Calculated properties

Formula	Case	Theory	Remark	Result
vacuum-separated ZrO₂ (001) slab containing 4 cation planes and constructed from the non-centrosymmetric orthorhombic structure (space group Pca2_1)	without surface passivation, polar axis along [001], surfaces designated by the film's polarization as cut	one-shot HSE06 on r2SCAN+rVV10 orbitals and geometries	not checked against measurements; the film left that phase as it relaxed, and what it became depends on the search	excess energy per surface area (mean of both faces, relative to the crystal) 1.314 J/m²; energy relative to the bulk monoclinic (P21/c) phase 609.6 meV per cation
vacuum-separated Hf₀.₅Zr₀.₅O₂ (001) slab containing 6 cation planes and constructed from the non-centrosymmetric orthorhombic structure (space group Pca2_1)	polar axis c, Hf and Zr in alternate planes, at +1.5% biaxial strain, bare, faces named by its polarization as cut	r2SCAN+rVV10	not checked against measurements; the film left that phase as it relaxed, and what it became depends on the search	excess energy per surface area (mean of both faces, relative to the equally strained crystal) 1.877 J/m²; energy relative to the bulk monoclinic (P21/c) phase without strain 593.0 meV per cation; vacuum level at the polarization's positive face minus that at its negative face 0.00 eV
rhombohedral HfO₂ (111) slab model (space group R3, No. 146, 5 cation layers, no substrate)	indexed on a 5.1 × 5.1 × 5.1 Å cell, with 4 H2O taken up on each face per 44 Å² cell, faces named by its polarization as cut	r2SCAN on r2SCAN+rVV10 geometries	not checked against measurements; the film left that phase as it relaxed, and what it became depends on the search	excess energy per surface area (mean of both faces, relative to the crystal and free H2O at 0 K) -0.651 J/m²; energy relative to the bulk monoclinic (P21/c) phase and free H2O at 0 K 24.7 meV per cation